DFT results

Task: estimate the PBEsol on rescaled r2SCAN geometries result for a free-standing 1.84 nm thick (111) film of CoSi2 [Fm-3m] (18 atomic layers, both faces Si-terminated and cut 0.77 Å above the next Co layer, 300 K, current along [10-1]) (remark: not checked against measurements).
Answer: ballistic conductance divided by width (Gb/W) 19.3 G₀/nm, ballistic conductance per unit cross-sectional area 0.812 ×10¹⁵ S/m², area-normalized ballistic conductance relative to bulk 1.01 and ratio of electrical conductivity to that of the bulk for a common constant relaxation time 0.752

Q: What does RPBE on rescaled r2SCAN geometries give for a freestanding (110) thin film (t = 1.05 nm) of rhodium aluminide [Pm-3m, no. 221] (slab of 5 atomic layers, ordered Cl adlayer (8 atoms/nm²) on the top surface, 300 K, transport along [1-10]) (remark: not checked against measurements; the adsorbed atoms are so close that they probably repel and overlap)?
A: The G_ball/W (ΔEF = -0.2 eV) is 5.17 G₀/nm, the G_ball/W (ΔEF = -0.1 eV) is 5.08 G₀/nm, the G_ball/W (ΔEF = +0.1 eV) is 4.47 G₀/nm and the G_ball/W (ΔEF = +0.2 eV) is 4.31 G₀/nm.

Task: estimate the PBEsol on rescaled r2SCAN geometries result for a free-standing 1.76 nm thick (11-20) film of TaN [P-6m2] (12 atomic layers, 300 K, current along [0001]) (remark: not checked against measurements).
Answer: ballistic conductance divided by width (Gb/W) 6.77 G₀/nm, ballistic conductance per unit cross-sectional area 0.299 ×10¹⁵ S/m², area-normalized ballistic conductance relative to bulk 9.36, ratio of electrical conductivity to that of the bulk for a common constant relaxation time 8.76 and relative contribution of the majority spin channel to the total ballistic conductance 58 %

Task: estimate the PBEsol on rescaled r2SCAN geometries result for a freestanding (0001) thin film (t = 0.66 nm) of niobium disilicide [P6222, no. 180] (3 monolayers, 300 K, transport along [10-10]) (remark: not checked against measurements).
Answer: G_ball/W (ΔEF = -0.2 eV) 5.22 G₀/nm, G_ball/W (ΔEF = -0.1 eV) 4.51 G₀/nm, G_ball/W (ΔEF = +0.1 eV) 4.96 G₀/nm and G_ball/W (ΔEF = +0.2 eV) 4.68 G₀/nm

Q: What does RPBE on rescaled r2SCAN geometries give for a free-standing 0.73 nm thick (100) film of PtAl [P213] (6 atomic layers, both faces Al/Pt-terminated and cut 0.92 Å above the next Al/Pt layer, 300 K, current along the more conductive in-plane <100> axis) (remark: not checked against measurements)?
A: The G_ball/W (ΔEF = -0.2 eV) is 4.18 G₀/nm, the G_ball/W (ΔEF = -0.1 eV) is 4.21 G₀/nm, the G_ball/W (ΔEF = +0.1 eV) is 5.13 G₀/nm and the G_ball/W (ΔEF = +0.2 eV) is 5.16 G₀/nm.

Q: What does RPBE on rescaled r2SCAN geometries give for a freestanding (001) thin film (t = 0.64 nm) of titanium disilicide [Fddd, no. 70] (3-atomic-layer slab, current in the [1-10] direction at 300 K, axes chosen so that a < b < c) (remark: not checked against measurements)?
A: The ballistic conductance divided by width (Gb/W) is 4.40 G₀/nm, the ballistic conductance per unit cross-sectional area is 0.528 ×10¹⁵ S/m², the area-normalized ballistic conductance relative to bulk is 0.862 and the ratio of electrical conductivity to that of the bulk for a common constant relaxation time is 0.385.

Task: estimate the RPBE on rescaled r2SCAN geometries result for a freestanding (112) thin film (t = 0.65 nm) of tantalum monophosphide [I41md, no. 109] (asymmetric slab of 6 atomic layers, Ta-terminated top surface, T = 300 K, transport along [11-1]) (remark: not checked against measurements; functionals differ widely on its moments).
Answer: ballistic conductance divided by width (Gb/W) 2.76 G₀/nm, ballistic conductance per unit cross-sectional area 0.325 ×10¹⁵ S/m², area-normalized ballistic conductance relative to bulk 10.5, ratio of electrical conductivity to that of the bulk for a common constant relaxation time 4.93 and relative contribution of the majority spin channel to the total ballistic conductance 53 %

Task: estimate the PBEsol on rescaled r2SCAN geometries result for a freestanding (010) thin film (t = 0.18 nm) of platinum monosilicide [Pnma, no. 62] (1 atom thick, at 300 K, current in the [001] direction) (remark: not checked against measurements; as cut, the layer is separate chains rather than a bonded sheet; partly reconstructed from the ideal cut; very sensitive to the Fermi level).
Answer: G_ball/W (ΔEF = -0.2 eV) 1.79 G₀/nm, G_ball/W (ΔEF = -0.1 eV) 1.37 G₀/nm, G_ball/W (ΔEF = +0.1 eV) 0.544 G₀/nm and G_ball/W (ΔEF = +0.2 eV) 0.674 G₀/nm

Q: What does PBEsol + non-self-consistent spin-orbit coupling on rescaled r2SCAN geometries give for a freestanding (100) thin film (t = 0.88 nm) of cobalt monosilicide [P213, no. 198] (16 atomic layers, both surfaces Co/Si-terminated and cut 0.87 Å above the next Co/Si plane, T = 300 K, transport along the higher-conductivity in-plane <100> direction) (remark: not checked against measurements; functionals differ widely on its moments)?
A: The ballistic conductance divided by width (Gb/W) is 4.65 G₀/nm, the ballistic conductance per unit cross-sectional area is 0.411 ×10¹⁵ S/m², the area-normalized ballistic conductance relative to bulk is 5.53 and the ratio of electrical conductivity to that of the bulk for a common constant relaxation time is 4.64.

Task: estimate the PBEsol on rescaled r2SCAN geometries result for a freestanding (111) thin film (t = 1.76 nm) of elemental rhodium [Fm-3m, no. 225] (slab of 8 atomic layers, ordered H adlayer (8 atoms/nm²) on the top surface, 300 K, transport along [1-21]) (remark: not checked against measurements; functionals differ widely on its moments).
Answer: G_ball/W (ΔEF = -0.2 eV) 39.9 G₀/nm, G_ball/W (ΔEF = -0.1 eV) 38.4 G₀/nm, G_ball/W (ΔEF = +0.1 eV) 39.2 G₀/nm and G_ball/W (ΔEF = +0.2 eV) 38.3 G₀/nm

Q: What does RPBE on rescaled r2SCAN geometries give for a free-standing 0.18 nm thick (010) film of Ni2Si [Pnma] (1 atomic layer, 300 K, current along [001]) (remark: not checked against measurements)?
A: The ballistic conductance divided by width (Gb/W) is 2.56 G₀/nm, the ballistic conductance per unit cross-sectional area is 1.05 ×10¹⁵ S/m², the area-normalized ballistic conductance relative to bulk is 1.79, the ratio of electrical conductivity to that of the bulk for a common constant relaxation time is 2.03 and the relative contribution of the majority spin channel to the total ballistic conductance is 61 %.

Task: estimate the RPBE on rescaled r2SCAN geometries result for a freestanding (110) thin film (t = 1.13 nm) of moly disilicide [I4/mmm, no. 139] (slab of 5 atomic layers, ordered N adlayer (5.6 atoms/nm²) on the top surface, 300 K, transport along [1-1-1]) (remark: not checked against measurements).
Answer: G_ball/W (ΔEF = -0.2 eV) 3.03 G₀/nm, G_ball/W (ΔEF = -0.1 eV) 3.41 G₀/nm, G_ball/W (ΔEF = +0.1 eV) 4.27 G₀/nm and G_ball/W (ΔEF = +0.2 eV) 4.19 G₀/nm